Computed values

AuTe2Cl in Cmcm; rev-vdW-DF2; ΔEf: -0.28 eV per atom
Li2MgIr in No. 215; r2SCAN; ΔEf: -0.15 eV per atom
TbAsO4 (terbium orthoarsenate) in No. 141; r2SCAN; ΔEf: -2.62 eV per atom
Sn2TaF9 in No. 164; HSE06; ΔEf: -2.86 eV per atom